First-principles data

r2SCAN+rVV10 gives an F atom (bonded to Ge of the surface; one of 2 alike) of the adsorbed product of the step WF5* → WF4* + F* (earlier: WF6 dissociates at its bond to F) on bare Ge(100), with buckled dimers (p(2×2)) (coverage 0.78 per nm²) (remark: the product may have lower forms) a F–Ge bond length to the surface of 1.76 Å and a perpendicular height above the outermost heavy atom of the adsorbate-free substrate of 1.1 Å.